When CuZn₂O₃ (P6₃mc, no. 186) is calculated with r2SCAN+rVV10 (remark: doubtful), the DOS near EF (about ±0.4 eV) is 0.491 states/eV per atom.

When TiNb₂TaO₈ (Pm, no. 6) is calculated with GGA-PBE, the DOS near EF (about ±0.4 eV) is 0.492 states/eV per atom, the spin polarisation in the vicinity of the Fermi level is 11.71 % and the largest single-site spin moment (m_max) is 0.221 μB.

When Nb₅P₆ (P6₃/mcm, no. 193) is calculated with rVV10, the DOS near EF (about ±0.4 eV) is 0.521 states/eV per atom.

We ran BLYP on MoSi₇C₈ (R3m, no. 160) (at 4 GPa) and found that its DOS near EF (about ±0.4 eV) is 0.141 states/eV per atom.

We ran LDA on Co4GeSi3 (P21) and found that its DOS near EF (about ±0.4 eV) is 0.405 states/eV per atom.

When TaW₃O₈ (Pmmm, no. 47) (-2.25% biaxial strain in the (100) plane) is calculated with revTPSS, the DOS near EF (about ±0.4 eV) is 0.421 states/eV per atom.

We ran GGA-PBEsol on Mn₃PtTe₄ (C2/m, no. 12) (no spin) and found that its DOS near EF (about ±0.4 eV) is 1.157 states/eV per atom.

We ran SCAN on InCuO (C2/c) (at 10 GPa) (remark: doubtful: the average over energy may be far from the value at the Fermi level itself, and can even change the other way) and found that its DOS near EF (about ±0.4 eV) is 0.171 states/eV per atom.

When CuMnV2Te7 (C2) is calculated with GGA-PBE, the DOS near EF (about ±0.4 eV) is 0.629 states/eV per atom, the spin polarisation in the vicinity of the Fermi level is 5.79 % and the largest single-site spin moment (m_max) is 3.364 μB.

When WRuIr2O8 (Pmmm) (-1.5% biaxial strain in the (001) plane) is calculated with GGA-PBE, the DOS near EF (about ±0.4 eV) is 0.461 states/eV per atom, the E_strained − E_unstrained is 10.75 meV per atom and the average of the two in-plane principal stresses (tension taken as positive) is -10.28 GPa.

When Sn8C7Ge (P3m1) (+0.8% biaxial strain in the (0001) plane) is calculated with rev-vdW-DF2, the DOS near EF (about ±0.4 eV) is 0.128 states/eV per atom and the average of the two in-plane principal stresses (tension taken as positive) is 1.868 GPa.

We ran LDA on NiPt (R-3m, no. 166) (no spin) (remark: doubtful) and found that its DOS near EF (about ±0.4 eV) is 1.819 states/eV per atom.

We ran optB88-vdW on TaNbW2S4Se4 (P-6m2) (+1.6% biaxial strain in the (0001) plane, other dimensions held) and found that its DOS near EF (about ±0.4 eV) is 0.418 states/eV per atom.

We ran rev-vdW-DF2 on NbWMo₂S₈ (Imm2, no. 44) (+3% biaxial strain in the (010) plane) (remark: doubtful) and found that its DOS near EF (about ±0.4 eV) is 0.224 states/eV per atom.

When Mn₂HgSn (Pmmm, no. 47) (+4.5% biaxial strain in the (100) plane) is calculated with GGA-PBEsol, the DOS near EF (about ±0.4 eV) is 0.713 states/eV per atom and the largest single-site spin moment (m_max) is 3.541 μB.

We ran LDA on Sn₄C₃Ge (P6₃mc, no. 186) and found that its DOS near EF (about ±0.4 eV) is 0.142 states/eV per atom.

When Ag₅Pb₂O₆ (P-31m, no. 162) is calculated with GGA-PBEsol, the DOS near EF (about ±0.4 eV) is 0.116 states/eV per atom.

When MnFe₂Pt₃Ni₆ (Pmm2, no. 25) is calculated with GGA-PBE, the DOS near EF (about ±0.4 eV) is 0.845 states/eV per atom, the spin polarisation in the vicinity of the Fermi level is -33.18 % and the largest single-site spin moment (m_max) is 3.448 μB.

We ran LDA on NbPt2Al3 (Pmc21) (on the lattice of NbPt2Si3) and found that its DOS near EF (about ±0.4 eV) is 0.568 states/eV per atom.

When ZnMnTe2 (Pmmm) (+2.25% biaxial strain in the (010) plane, other dimensions held) is calculated with GGA-PBEsol, the DOS near EF (about ±0.4 eV) is 0.298 states/eV per atom, the largest single-site spin moment (m_max) is 3.880 μB and the average of the two in-plane principal stresses (tension taken as positive) is 2.908 GPa.

When GaB₂Sb₂P (Amm2, no. 38) is calculated with SCAN, the DOS near EF (about ±0.4 eV) is 0.271 states/eV per atom.

We ran r²SCAN on CoNi₃V₈ (Pm-3m, no. 221) and found that its DOS near EF (about ±0.4 eV) is 1.099 states/eV per atom, its spin polarisation in the vicinity of the Fermi level is 25.23 % and its largest single-site spin moment (m_max) is 0.893 μB.

We ran GGA-PBEsol on HfTiN2 (P3m1) (+1% uniaxial strain along [1-100]) and found that its DOS near EF (about ±0.4 eV) is 0.348 states/eV per atom, its E_strained − E_unstrained is 1.256 meV per atom and its uniaxial tensile stress (negative in compression) is 4.139 GPa.

When Mg4WSiO8 (P3m1) is calculated with GGA-PBEsol, the DOS near EF (about ±0.4 eV) is 0.427 states/eV per atom.